Calculated properties

formula, symmetry, method, formation energy from the elements [eV/atom]
sodium bismuth sulfide, I4_1/amd, PBE, -0.73
La4Nb2N7, P4/mmm, r2SCAN, -1.52